Simulation summary

crystal; symmetry; system; theory; result
GeO; P212121; interstitial Ga; the study of a defect (r2SCAN, against HSE06's band edges); "ΔEf of the defect at midgap under optimal growth conditions for its formation 3.04 eV; interstitial E_f at EF = Eg/2 (elemental chemical potential) 1.92 eV"
trigonal Ni15MoSi24; P3m1, No. 156; -; r2SCAN meta-GGA; "D_calc 5.23 g/cm3; energy above the convex hull of competing phases 84 meV/atom; cohesive energy 5.01 eV per atom; Fermi-level density of states 0.31 per eV per atom"